First-principles data

DFT (r2SCAN) gives Sr2NiPdB2N2 (Pccm) a magnetic moment per atom of 0.00 μB/atom.
DFT (r2SCAN) predicts that Al2SiS (I-42d) has a magnetic moment per atom of 0.00 μB/atom.
hybrid DFT (HSE06) gives CuZnAl2GeSi2BN8 (Pc) a magnetic moment per atom of 0.00 μB/atom.
r2SCAN+U gives Ba2Sr2Ni8V7MoO32 (P1) a magnetic moment per atom of 0.00 μB/atom.